Calculated properties

- amorphous In-Ga-O with In:Ga = 3:1, In atom (neighbours O at 2.08, 2.09, 2.11, 2.19 and 2.26 Å; nearest metal In at 3.16 Å; 2.41 Å from the defect) at interstitial H (charge +1; as a hydroxyl; nearest metals In at 2.4 Å, In at 2.4 Å, In at 2.8 Å, In at 2.9 Å and In at 2.9 Å): HSE06 ΔSCF on r2SCAN geometries (remark: not checked against measurements; a learned potential made the glass; without the cell's charged background, about 0.2 eV higher per unit of positive charge) core-level In 3d binding-energy shift (relative to its element's mean in the defect-free film) 0.32 eV
- the gas-phase insertion MoCp2Cl2 + SiCl2 → Mo(SiCl3)Cp2Cl: transition-state theory with Eckart tunneling on PBE0-D3(BJ)//ωB97X-D3(BJ) (remark: the same calculation in ωB97M-V missed its lab check on rates; spin-contaminated; may be far slower at low pressure) log10 of the rate constant in cm³ molecule⁻¹ s⁻¹ (100 °C, high-pressure limit) -14.3, log10 of the rate constant in cm³ molecule⁻¹ s⁻¹ (200 °C, high-pressure limit) -14.7, log10 of the rate constant in cm³ molecule⁻¹ s⁻¹ (300 °C, high-pressure limit) -15.0, log10 of the rate constant in cm³ molecule⁻¹ s⁻¹ (400 °C, high-pressure limit) -15.1
- RhSi (Pnma), free-standing 1.28 nm thick (001) film, 16 atomic layers, both faces Si-terminated and cut 0.93 Å above the next Rh layer: RPBE on rescaled r2SCAN geometries density of states at the Fermi level 0.452 states/(eV atom)
- Al7BN8 (Cm, #8), Pt interstitial (Pt_i), ordered alloy: DD-RSH-CAM (remark: a lower state may be missing; this method missed its lab check on levels) zero phonon line (electron capture at charge +1) 3.98 eV, relaxation energy (electron capture at charge +1) 0.92 eV, mean phonon energy (electron capture at charge +1) 82 meV, lower bound on the Huang Rhys factor (electron capture at charge +1) 11.3, classical barrier to nonradiative capture (electron capture at charge +1) 2.53 eV, emission peak if radiative (electron capture at charge +1) 3.06 eV
- dissociative electron ionisation of an isolated VCl3(NCO) molecule into VCl2(NCO)⁺, atomic chlorine and 2 outgoing electrons: CCSD(T)//ωB97X-D3(BJ) (remark: not checked against measurements; some of this molecule's thresholds have a large triples correction) thermochemical threshold energy at 0 K 12.01 eV
- Ti5Si3(0001) slab with one Ga atom substituted at the Ti site 1.1 Å below its Si/Ti-terminated surface: RPBE on rescaled rev-vdW-DF2 geometries (remark: the same calculation in rev-vdW-DF2 missed its lab check on pure metals) substitution energy (Ga taken from gaseous GaH3 minus 3/2 H2, Ti returned to solid Ti) 0.36 eV
- pristine m-ZrO2(001), ordered monolayer of the alcohol C4H10O (R-OH → RO* + H*, R = butyl, H* on a surface anion), 3.73 molecules/nm², 1 per cell: rev-vdW-DF2 number of gauche bonds in the tails 0 per cell, mean number of bonds to the surface 2 per molecule, mean bond length from the molecule's O to the surface's Zr 2.17 Å
- 2H-aluminum nitride, Hf–Ti complex (Hf_Al–Ti_Al), charge +1, spin 1/2, about Cs symmetry, nucleus: Ti with 4 N at 1.94 to 2.08 Å, part of the defect and with the most spin: DD-PBE0 on HSE06 geometries (remark: transition-metal guests' couplings missed their lab check; much of the isotropic part may be the PAW potential's error; the orbital term is left out, and may be large) isotropic ⁴⁷Ti hyperfine coupling a 35.8 MHz
- oxygen interstitial close to the amorphous HfO2/amorphous Al2O3 interface, 1.5 Å deep in the amorphous Al2O3 measured from interface #1, number of bonds: 2 to O for charge +2 e, 2 to Al and 1 to Hf for charge -2 e: DFT-HSE06 (remark: one site in one model; a metastable level; not converged with the cell's size; this method missed its lab check; includes rebonding) mass-weighted displacement ΔQ between the charge states (0/-1) 15.6 amu^½ Å
- In-Ga-Zn oxide (amorphous, 3:1:2 metal atomic ratio), O atom (of a hydroxyl; neighbours In at 2.21 Å (which has 5 O), In at 2.26 Å (6 O), In at 2.37 Å (6 O); H at 0.966 Å; 0.97 Å from the defect) at interstitial H (charge +1; as a hydroxyl; nearest metals Ga at 2.7 Å, In at 2.8 Å, In at 2.8 Å, In at 2.8 Å and Zn at 2.9 Å), broadened by 1 eV, energy scale aligned to the experimental peak of ZnO: r2SCAN with a full core hole (remark: such values missed their lab check; a learned potential made the glass; includes a lasting rearrangement of the glass) onset of the O K-edge absorption (where the cross-section reaches 0.25 Mb) 533.15 eV, centroid of the O K-edge absorption (over 528 to 548 eV) 539.20 eV, peak energy of the O K-edge absorption (1st of 4 peaks) 534.8 eV, peak energy of the O K-edge absorption (2nd of 4 peaks) 540.9 eV, peak energy of the O K-edge absorption (3rd of 4 peaks) 543.9 eV, peak energy of the O K-edge absorption (4th of 4 peaks) 545.9 eV
- acetic acid adsorbed on Pt(111), with a quarter layer of O in fcc hollows (2×2), molecular adsorbate, areal density 0.94 nm⁻²: rev-vdW-DF2 (remark: at best metastable, as a reacted form is lower in r2SCAN+rVV10) shortest bond from adsorbate O to surface Pt 2.21 Å
- monoclinic gallium oxide, Li–H complex (Li_Ga–H_i), at the Ga site with 4 O neighbors (average distance 1.84 Å), spin moment 1 μB in the +2 charge state and 2 μB in the +1 charge state: HISS (remark: the same atoms are lower as another defect; this method missed its lab check) transition level above valence band (+2/+1) 1.18 eV, transition level below conduction band (+2/+1) 4.21 eV
- titanium trialuminide (Al3Ti) (I4/mmm, #139), isolated 0.91 nm thick (112) slab, D0₂₂ structure, 4 atomic layers: DFT-r2SCAN (remark: not checked against measurements; magnetic here, unlike the bulk, perhaps spuriously) excess energy over the bulk crystal (0 K) 0.344 eV/atom, excess energy per nominal surface area (0 K) 1.61 J/m²
- In-Ga-Zn oxide (amorphous, 1:1:4 metal atomic ratio), O atom (bonded to 2 In and 2 Zn; 3.16 Å from the defect) at an O vacancy with one H 3.6 Å away (charge -1; as H on metal; the missing O was bonded to 2 In and 2 Zn; the metals nearest to the vacant site are In at 1.8 Å, In at 2.1 Å, Zn at 2.3 Å, Zn at 2.4 Å and In at 3.5 Å): HSE06 on r2SCAN geometries (remark: such values missed their lab check; a learned potential made the glass; it may ionize in a larger cell; metals trap two of the electrons, and in HSE06 such forms are almost never as stable as charge +1) quadrupole coupling C_Q of ¹⁷O 2.80 MHz
- the reactant complex of the gas-phase ligand exchange Ir(EtCp)(CO)2 + AlH3 → IrH(CO)2 + AlH2(EtCp), singlet: r2SCAN-D4//ωB97X-D3(BJ) (remark: not checked against measurements) enthalpy at 298 K relative to the separated reactants -85.7 kJ/mol
- fluorinated wurtzite ZnO(10-10), with 11.9 F per nm², C atom (in C5H7O2; bonded to O and 2 C; one of 2 alike) of reacted acetylacetone (enol) (split into C5H7O2 (on Zn) and H (on O)), coverage 0.75 per nm²: PBEsol ΔSCF on r2SCAN+rVV10 geometries (remark: its lab check passed, but had no case like this; the surface is metastable, as it has a lower form; other products may be lower) core-level C 1s binding energy (from the vacuum level of the adsorbate-free surface, calibrated to one measured line) 292.90 eV
- La2Si2O7 (amorphous), reaction Si-O + H2 → Si-H + H-O of one molecule with one Si-O bond, scission of one typical 1.63 Å bond, first shell of attacked Si: 4 O, of departing O: 1 Si + 2 La, O-centered angles involving this bond 103° and 134°: transition-state theory on r2SCAN+rVV10 (remark: not checked against measurements; a learned potential made the glass; other bonds change too; may be several orders of magnitude too high; the search is unsure in glasses with a metal; the highest of 2 saddles; no tunnelling or back reaction) log10 of the rate per bond in s⁻¹ (in equilibrium with the gas at 1 bar, 25 °C) -38.5
- Co_Ti at the coincidence-site interface between C54 TiSi2(001) and WC-structure TaN(0001) terminated by Ta, ground-state site, one solute per 1.38 nm², 7:19 surface-cell ratio, relative rotation 4.2°, TaN under -1.2% and -1.8% strain, lattice constants a < b < c: DFT-r2SCAN (remark: an idealized interface, with no sites tried inside the TaN; the host has moments that may be an artifact) shortest Co-Si distance from the solute 2.20 Å, shortest Co-Ti distance from the solute 2.76 Å, shortest Co-Ta distance from the solute 2.78 Å, Bader charge of the Co solute -1.03 e, Hirshfeld magnetic moment of the Co solute 0.00 μB, Voronoi volume of the Co solute 11.4 Å³
- H at an interstitial site in amorphous In-Si oxide (In:Si = 5:1 at. ratio), average over O sites having 3 In–O bonds: DFT-r2SCAN (remark: a learned potential made the glass; not checked against measurements) energy relative to the average O site (charge +1) -0.40 eV
- hexagonal 2H-MoS2 (P63/mmc) with Mo sites 3.12% occupied by V (5.8×10²⁰ dopants/cm³), layered bulk crystal, periodic neutral dopants, pristine r2SCAN+rVV10 cell, no SOC: r2SCAN on r2SCAN+rVV10 geometries (remark: not checked against measurements) computed band gap of the undoped host 1.030 eV
- SiH2CH3* on Mo3Si(110) (Si-terminated) with 17.7 Mo per nm² pre-adsorbed, in-plane cell area 1.35 nm²: rev-vdW-DF2 (remark: an adsorbed state may be short-lived) net Bader charge on the adsorbate -0.38 e, work function change on adsorption 0.11 eV, highest harmonic wavenumber of the adsorbate 3010 cm-1
- bare Al(111) surface, O atom (in C6O5W; bonded to C; one of 5 alike) of reacted W(CO)6 (split into C6O5W (on Al) and O (on Al)), coverage = 0.91/nm2: RPBE ΔSCF on r2SCAN+rVV10 geometries (remark: its lab check passed, but had no case like this; other products may be lower) core-level O 1s binding energy (from the Fermi level, calibrated to one measured line) 532.65 eV
- amorphous organosilicate dielectric (SiCOH) containing one -CH3 group per silicon atom (simulated as Si22C22O33H66), reaction Si-O + H2S → Si-SH + H-O of one molecule with one Si-O bond, one representative site, d(Si–O) = 1.63 Å, ∠Si–O–Si = 133°, attacked Si bound to 3 O + 1 C, leaving O to 2 Si: r2SCAN+rVV10 (remark: the glass is a bond-switching model; rough, as the saddle's unstable mode wasn't resolved) zero-point correction to the transition-state energy (relative to the free gas and the empty glass) 0.10 eV
- bare, unpassivated (001) surface of the C54 polymorph of TiSi2, reacted SiMe2Cl2 (split into C2H6ClSi (on Si and Ti) and Cl (on Ti)), coverage = 0.64/nm2: r2SCAN on r2SCAN+rVV10 geometries (remark: the thin slab distorts; the surface is metastable, as it has a lower form; other products may be lower) work function with the adsorbate 3.84 eV
- amorphous SiO2 with 4.1 OH per nm², band of the antisymmetric deformation of CH3 bonded to N (2 modes per cell) at the reacting site after the step O-H* + (O)2Hf(NEtMe)2* → (O)3Hf(NEtMe)* + HNEtMe (earlier: Hf(NEtMe)4 binds at O-H and loses NEtMe as HNEtMe, then the grafted group loses NEtMe as HNEtMe to another O-H), 1.5 nm² cell: DFT-PBEsol (remark: not checked against measurements; one small patch, and a learned potential made the glass; the product may have lower forms) infrared intensity (per cell, field normal to the surface) 2.8 km/mol
- Al(CH3CH(CH2)CH3)(MeCp) adsorbed on Al-terminated D023-ZrAl3(110): rev-vdW-DF2 (remark: this method missed its lab check; some starts fell apart, so it may be short-lived) formation energy (against Al(s), CH4(g) and H2(g)) 7.50 eV
- Mg diffusion in bulk hcp Ru: DFT-PBEsol (remark: the same calculation in r2SCAN missed its lab check) migration barrier of the pair of substitutional Mg and a vacancy on Ru sites 2.43 eV
- HF attack on an In(OH)F(H2O)-OIn(OH)2(H2O) cluster representing In2O3 with In–O bond rupture in aqueous medium, 3 extra explicit H2O, [etchant] = 1 M, incoming ligand coordinates to the metal first: ωB97M-V/C-PCM//B3LYP-D4 (remark: this method missed its lab check; the change with temperature is unreliable; the metal has fewer neighbors than in many solids, so may react far more easily than its film; the metal may hold too few waters; ωB97M-V's barriers on metals are below measured ones; forms with a further bridge, which can be much lower, were left out) log10 of the Eyring rate per bond in s⁻¹ (80 °C, 1 mol/L of etchant) 5.5
- α-alumina, Rh interstitial (Rh_i), charge +2, spin 1/2, about Ci symmetry, nucleus: O with 4 Al at 1.85 to 1.98 Å, 4.67 Å from the atom with the most spin, mean of 2 alike: r2SCAN on HSE06 geometries quadrupole coupling eQVzz/h of ¹⁷O 2.17 MHz, net spin on the atom (in its Voronoi cell) 0.005 electrons
- amorphous HfO2 with 6.7 F atoms/nm², C atom (bonded to 2 C and O) of intact adsorbed hexafluoroacetylacetone (enol), coverage = 0.84/nm2: r2SCAN ΔSCF on r2SCAN+rVV10 geometries (remark: its lab check passed, but had no case like this; one small patch, and a learned potential made the glass; the surface is metastable, as it has a lower form; a bond of the surface opens) core-level C 1s binding energy (from the vacuum level of the adsorbate-free surface, calibrated to one measured line) 292.76 eV
- gas-phase abstraction Ru(cod)(CO)3 + O → Ru(cyclo[CH2CH2CHCHCH2CHCHCH])(CO)3 + OH, cod: 1,5-cyclooctadiene: r2SCAN-D4//ωB97X-D3(BJ) (remark: the same calculation in ωB97M-V missed its lab check on transition metals' reaction enthalpies) reaction enthalpy at 298 K -98.3 kJ/mol
- Si on C's site near the interface of SiO2 on 4H-SiC(11-20), 0.5 Å into the 4H-SiC from interface 1, at a site bonded to 4 Si: DFT-r2SCAN (remark: one site in one model; the same calculation in HSE06 missed its lab check) transition level above valence band of 4H-SiC (+2/0) 0.39 eV